{"compound": "indium gallium oxide (amorphous, 1 In per 1 Ga)", "system": "O atom (of a hydroxyl; neighbours In at 2.22 Å (which has 5 O), In at 2.23 Å (5 O), In at 2.23 Å (6 O); H at 1.019 Å; 1.02 Å from the defect) at interstitial H (charge +1; as a hydroxyl; nearest metals Ga at 2.4 Å, In at 2.6 Å, In at 2.6 Å, In at 2.7 Å and In at 2.9 Å), convolved with a 1 eV broadening function, energies calibrated on the observed peak of ZnO", "method": "r2SCAN with a full core hole", "remark": "not checked against measurements; a learned potential made the glass", "oxygen K-edge photoabsorption cross section at peak 1 of 3 [Mb]": 0.88, "σ_peak (O K-edge, 2nd of 3 peaks) [Mb]": 1.20, "oxygen K-edge X-ray absorption cross section at peak 3 of 3 [Mb]": 0.42}
{"compound": "amorphous In-Ga-Zn oxide (In:Ga:Zn = 2:1:1)", "system": "O atom (neighbours Ga at 1.81 Å (which has 4 O), In at 2.11 Å (5 O), In at 2.13 Å (5 O)), defect-free, quenched sample 5, 1 eV broadening, energy scale calibrated to ZnO's measured peak", "method": "r2SCAN with a full core hole", "remark": "not checked against measurements; a learned potential made the glass", "oxygen K-edge photoabsorption cross section at peak 1 of 4 [Mb]": 0.88, "σ_peak (O K-edge, 2nd of 4 peaks) [Mb]": 1.02, "oxygen K-edge X-ray absorption cross section at peak 3 of 4 [Mb]": 0.98, "oxygen K-edge X-ray absorption cross section at peak 4 of 4 [Mb]": 0.36}
{"compound": "amorphous In-Ga-Zn oxide (In:Ga:Zn = 2:3:1)", "system": "O atom (of a hydroxyl; neighbours Ga at 1.88 Å (which has 4 O), Ga at 1.95 Å (5 O); H at 1.011 Å; 1.01 Å from the defect) at interstitial H (charge +1; as a hydroxyl; nearest metals Ga at 2.3 Å, Ga at 2.5 Å, Ga at 2.5 Å, Ga at 2.9 Å and Zn at 3.0 Å), 1 eV broadening, energy scale calibrated to ZnO's measured peak", "method": "r2SCAN with a full core hole", "remark": "not checked against measurements; a learned potential made the glass; includes a lasting rearrangement of the glass", "oxygen K-edge photoabsorption cross section at peak 1 of 4 [Mb]": 0.64, "σ_peak (O K-edge, 2nd of 4 peaks) [Mb]": 1.33, "oxygen K-edge X-ray absorption cross section at peak 3 of 4 [Mb]": 1.30, "oxygen K-edge X-ray absorption cross section at peak 4 of 4 [Mb]": 0.39}
{"compound": "indium gallium oxide (amorphous, 1 In per 2 Ga)", "system": "O atom (neighbours Ga at 1.89 Å (which has 6 O), In at 2.06 Å (5 O), In at 2.11 Å (5 O)), quenched, defect-free, sample ID 3, 1 eV broadening applied, energy calibrant: measured ZnO peak", "method": "LAK with a full core hole on r2SCAN geometries", "remark": "not checked against measurements; a learned potential made the glass", "oxygen K-edge photoabsorption cross section at peak 1 of 3 [Mb]": 0.91, "σ_peak (O K-edge, 2nd of 3 peaks) [Mb]": 0.75, "oxygen K-edge X-ray absorption cross section at peak 3 of 3 [Mb]": 0.91}
{"compound": "amorphous In-Ga-Zn oxide (In:Ga:Zn = 1:1:4)", "system": "O atom (neighbours Zn at 1.88 Å (which has 3 O), Zn at 1.99 Å (4 O), In at 2.22 Å (5 O), In at 2.39 Å (6 O); 2.98 Å from the defect) at an O vacancy (charge +2; the missing O was bonded to 1 Ga and 2 Zn; nearest metals Zn at 2.1 Å, Zn at 2.3 Å, Ga at 2.9 Å, Zn at 3.1 Å and Zn at 3.2 Å), 1 eV broadening, energy scale calibrated to ZnO's measured peak", "method": "r2SCAN with a full core hole", "remark": "not checked against measurements; a learned potential made the glass", "oxygen K-edge photoabsorption cross section at peak 1 of 3 [Mb]": 1.18, "σ_peak (O K-edge, 2nd of 3 peaks) [Mb]": 0.76, "oxygen K-edge X-ray absorption cross section at peak 3 of 3 [Mb]": 0.37}
{"compound": "indium zinc oxide (amorphous, 5 In per 1 Zn)", "system": "O atom (neighbours In at 2.07 Å (which has 5 O), In at 2.07 Å (5 O), In at 2.14 Å (5 O)), quenched, defect-free, sample ID 2, 1 eV broadening applied, energy calibrant: measured ZnO peak", "method": "r2SCAN with a full core hole", "remark": "not checked against measurements; a learned potential made the glass", "oxygen K-edge photoabsorption cross section at peak 1 of 3 [Mb]": 1.05, "σ_peak (O K-edge, 2nd of 3 peaks) [Mb]": 0.82, "oxygen K-edge X-ray absorption cross section at peak 3 of 3 [Mb]": 0.44}
{"compound": "amorphous Ga2O3", "system": "O atom (of a hydroxyl; neighbours Ga at 1.96 Å (which has 5 O), Ga at 2.05 Å (6 O), Ga at 2.14 Å (5 O); H at 0.992 Å; 0.99 Å from the defect) at interstitial H (charge +1; as a hydroxyl; nearest metals Ga at 2.4 Å, Ga at 2.4 Å, Ga at 2.5 Å, Ga at 2.5 Å and Ga at 2.6 Å), 1 eV broadening, energy scale calibrated to ZnO's measured peak", "method": "LAK with a full core hole on r2SCAN geometries", "remark": "not checked against measurements; a learned potential made the glass", "oxygen K-edge photoabsorption cross section at peak 1 of 3 [Mb]": 1.33, "σ_peak (O K-edge, 2nd of 3 peaks) [Mb]": 1.07, "oxygen K-edge X-ray absorption cross section at peak 3 of 3 [Mb]": 0.53}
{"compound": "amorphous In-Ga-Zn oxide (In:Ga:Zn = 3:1:1)", "system": "O atom (neighbours Zn at 1.89 Å (which has 3 O), In at 2.20 Å (6 O), In at 2.23 Å (6 O), In at 2.25 Å (6 O)), defect-free, quenched sample 5, 1 eV broadening, energy scale calibrated to ZnO's measured peak", "method": "r2SCAN with half a core hole", "remark": "not checked against measurements; a learned potential made the glass", "oxygen K-edge photoabsorption cross section at peak 1 of 2 [Mb]": 1.60, "σ_peak (O K-edge, 2nd of 2 peaks) [Mb]": 1.01}
{"compound": "amorphous In-Ga-Zn-O (In:Ga:Zn = 3:2:1)", "system": "O atom (of a hydroxyl; neighbours Ga at 2.05 Å (which has 6 O), In at 2.26 Å (5 O), In at 2.54 Å (5 O); H at 0.984 Å; 0.98 Å from the defect) at interstitial H (charge +1; as a hydroxyl; nearest metals Ga at 2.4 Å, In at 2.6 Å, Zn at 2.6 Å, Ga at 2.8 Å and In at 3.1 Å), convolved with a 1 eV broadening function, energies calibrated on the observed peak of ZnO", "method": "LAK with a full core hole on r2SCAN geometries", "remark": "not checked against measurements; a learned potential made the glass", "oxygen K-edge photoabsorption cross section at peak 1 of 3 [Mb]": 1.07, "σ_peak (O K-edge, 2nd of 3 peaks) [Mb]": 1.06, "oxygen K-edge X-ray absorption cross section at peak 3 of 3 [Mb]": 0.89}
{"compound": "amorphous In-Ga-Zn-O (In:Ga:Zn = 10:1:1)", "system": "O atom (neighbours In at 2.11 Å (which has 5 O), In at 2.18 Å (5 O), In at 2.19 Å (5 O), In at 2.25 Å (6 O)), quenched, defect-free, sample ID 7, 1 eV broadening applied, energy calibrant: measured ZnO peak", "method": "LAK with a full core hole on r2SCAN geometries", "remark": "not checked against measurements; a learned potential made the glass", "oxygen K-edge photoabsorption cross section at peak 1 of 2 [Mb]": 0.83, "σ_peak (O K-edge, 2nd of 2 peaks) [Mb]": 0.81}
{"compound": "amorphous In-Ga-Zn-O (In:Ga:Zn = 3:1:2)", "system": "O atom (neighbours In at 2.09 Å (which has 5 O), In at 2.10 Å (5 O), In at 2.15 Å (5 O)), quenched, defect-free, sample ID 6, 1 eV broadening applied, energy calibrant: measured ZnO peak", "method": "r2SCAN with a full core hole", "remark": "not checked against measurements; a learned potential made the glass", "oxygen K-edge photoabsorption cross section at peak 1 of 5 [Mb]": 1.18, "σ_peak (O K-edge, 2nd of 5 peaks) [Mb]": 0.68, "oxygen K-edge X-ray absorption cross section at peak 3 of 5 [Mb]": 0.74, "oxygen K-edge X-ray absorption cross section at peak 4 of 5 [Mb]": 0.36, "oxygen K-edge X-ray absorption cross section at peak 5 of 5 [Mb]": 0.43}
{"compound": "indium zinc oxide (amorphous, 1 In per 3 Zn)", "system": "O atom (neighbours Zn at 1.92 Å (which has 4 O), Zn at 1.95 Å (4 O), Zn at 2.02 Å (4 O), In at 2.15 Å (6 O)), quenched, defect-free, sample ID 6, 1 eV broadening applied, energy calibrant: measured ZnO peak", "method": "r2SCAN with half a core hole", "remark": "not checked against measurements; a learned potential made the glass", "oxygen K-edge photoabsorption cross section at peak 1 of 2 [Mb]": 0.95, "σ_peak (O K-edge, 2nd of 2 peaks) [Mb]": 1.01}
{"compound": "gallium zinc oxide (amorphous, 1 Ga per 1 Zn)", "system": "O atom (neighbours Ga at 1.85 Å (which has 4 O), Ga at 1.92 Å (4 O), Ga at 2.01 Å (5 O), Zn at 2.22 Å (4 O); 2.58 Å from the defect) at an O vacancy (charge +2; the missing O was bonded to 1 Ga and 3 Zn; nearest metals Ga at 2.1 Å, Zn at 2.2 Å, Zn at 2.2 Å, Zn at 2.2 Å and Ga at 3.0 Å), convolved with a 1 eV broadening function, energies calibrated on the observed peak of ZnO", "method": "LAK with a full core hole on r2SCAN geometries", "remark": "not checked against measurements; a learned potential made the glass; includes a lasting rearrangement of the glass", "oxygen K-edge photoabsorption cross section at peak 1 of 3 [Mb]": 1.36, "σ_peak (O K-edge, 2nd of 3 peaks) [Mb]": 0.81, "oxygen K-edge X-ray absorption cross section at peak 3 of 3 [Mb]": 0.97}
{"compound": "gallium zinc oxide (amorphous, 2 Ga per 1 Zn)", "system": "O atom (neighbours Ga at 1.84 Å (which has 5 O), Ga at 1.89 Å (5 O), Zn at 1.94 Å (5 O)), quenched, defect-free, sample ID 5, 1 eV broadening applied, energy calibrant: measured ZnO peak", "method": "r2SCAN with half a core hole", "remark": "not checked against measurements; a learned potential made the glass", "oxygen K-edge photoabsorption cross section at peak 1 of 3 [Mb]": 1.46, "σ_peak (O K-edge, 2nd of 3 peaks) [Mb]": 0.89, "oxygen K-edge X-ray absorption cross section at peak 3 of 3 [Mb]": 0.61}
{"compound": "non-crystalline InGaZnO4 formed by cooling at 270 kelvin per picosecond", "system": "O atom (neighbours Zn at 2.01 Å (which has 4 O), Zn at 2.06 Å (4 O), In at 2.21 Å (5 O), In at 2.22 Å (5 O)), quenched, defect-free, sample ID 8, 1 eV broadening applied, energy calibrant: measured ZnO peak", "method": "r2SCAN with half a core hole", "remark": "not checked against measurements; a learned potential made the glass", "oxygen K-edge photoabsorption cross section at peak 1 of 3 [Mb]": 1.44, "σ_peak (O K-edge, 2nd of 3 peaks) [Mb]": 0.78, "oxygen K-edge X-ray absorption cross section at peak 3 of 3 [Mb]": 0.59}
{"compound": "amorphous In-Ga-Zn-O (In:Ga:Zn = 1:1:2)", "system": "O atom (neighbours Ga at 1.95 Å (which has 4 O), Zn at 2.05 Å (4 O), Ga at 2.14 Å (3 O), Ga at 2.19 Å (5 O); 2.92 Å from the defect) at an O vacancy (charge 0; the missing O was bonded to 2 Ga and 1 Zn; nearest metals Ga at 1.5 Å, Ga at 1.8 Å, Ga at 3.2 Å, Zn at 3.3 Å and Zn at 3.4 Å), convolved with a 1 eV broadening function, energies calibrated on the observed peak of ZnO", "method": "LAK with a full core hole on r2SCAN geometries", "remark": "not checked against measurements; a learned potential made the glass; includes a lasting rearrangement of the glass", "oxygen K-edge photoabsorption cross section at peak 1 of 3 [Mb]": 1.52, "σ_peak (O K-edge, 2nd of 3 peaks) [Mb]": 0.45, "oxygen K-edge X-ray absorption cross section at peak 3 of 3 [Mb]": 0.40}